Simulation summary

Hf3Ru4Zn [R-3m], +3% biaxial strain in the (0001) plane, other dimensions held by AM05 → average DOS within approximately ±0.2 eV of the Fermi level 0.554 states/eV per atom
Sr2Rh2Fe [Immm] by PBEsol (remark: not the ground state) → average DOS within approximately ±0.2 eV of the Fermi level 0.897 states/eV per atom, DOS spin polarization near EF -34.17 %, maximum site-projected spin moment 2.768 μB
GeHf₃N [Cmcm] by r2SCAN-L → average DOS within approximately ±0.2 eV of the Fermi level 0.400 states/eV per atom
AuCuPd₄Sn₄ [Pm], uniaxial ε_[010] = +3.6%, ε⊥ = 0 by PBEsol → average DOS within approximately ±0.2 eV of the Fermi level 0.373 states/eV per atom, energy relative to the unstrained structure 11.83 meV per atom, σ_uniaxial (tensile > 0) 5.386 GPa
Ag₃Gd₃GeSi₂ [P6̄2m] by PBEsol+U → average DOS within approximately ±0.2 eV of the Fermi level 0.177 states/eV per atom, DOS spin polarization near EF -5.97 %, maximum site-projected spin moment 6.903 μB
In₃Nb₅ [Cmmm] by HSE06 → average DOS within approximately ±0.2 eV of the Fermi level 0.470 states/eV per atom
Cu₄GaMnSnZn [P4/mmm] by TM → average DOS within approximately ±0.2 eV of the Fermi level 0.315 states/eV per atom, DOS spin polarization near EF -21.74 %, maximum site-projected spin moment 3.494 μB
Ge₂Pd₅Sr [Immm], biaxially strained by +2.4% in the (001) plane by r²SCAN → average DOS within approximately ±0.2 eV of the Fermi level 0.418 states/eV per atom, energy relative to the unstrained structure 10.90 meV per atom, average in-plane stress (tensile positive) 4.005 GPa
η-AuSn₄ [Ccce] by LDA → average DOS within approximately ±0.2 eV of the Fermi level 0.436 states/eV per atom
Ti2PtAl3 [R-3m] by r2SCAN+SOC → average DOS within approximately ±0.2 eV of the Fermi level 0.833 states/eV per atom
Cr₂MnSe₆Si [R3], biaxially strained by +2% in the (0001) plane by PBEsol → average DOS within approximately ±0.2 eV of the Fermi level 0.388 states/eV per atom, DOS spin polarization near EF 54.85 %, maximum site-projected spin moment 3.561 μB, energy relative to the unstrained structure 6.000 meV per atom, average in-plane stress (tensile positive) 2.450 GPa
Pd₂Se₃ [R3̄m] by r²SCAN → average DOS within approximately ±0.2 eV of the Fermi level 0.522 states/eV per atom
Cu3AsS4 [I-42m] by LDA → average DOS within approximately ±0.2 eV of the Fermi level 0.123 states/eV per atom
BrCuHgI [P3m1] by PBEsol → average DOS within approximately ±0.2 eV of the Fermi level 0.886 states/eV per atom, mean Fermi velocity ⟨vF⟩ 2.142 10⁵ m/s
As₂Ga₃N₂Sb [Pm] by rSCAN → average DOS within approximately ±0.2 eV of the Fermi level 0.027 states/eV per atom
Ge₄Pt₂Ta₃Zr [Cm] by vdW-DF2 → average DOS within approximately ±0.2 eV of the Fermi level 0.386 states/eV per atom